DFT results

## Ru solute atom in the Σ9 (221)/[1$\bar{1}$0] symmetric tilt GB of face-centred cubic Ir, one solute atom per 0.89 nm²
DFT-PBEsol results
remark: the same calculation in r2SCAN missed its lab check
ΔE$_{seg}$ for the most stable segregation site, bulk Ir substitutional reference (negative = attractive): -0.05 eV